Computed values

[hybrid DFT (HSE06)] MgCd2ZnSO3 (Pm): average distance d_avg from O to the 4 nearest atoms = 2.117 Å, average distance d_avg from S to the 4 nearest atoms = 2.399 Å
[DFT (r2SCAN)] Mg2 O1 S1 (No. 65): average distance d_avg from O to the 4 nearest atoms = 2.012 Å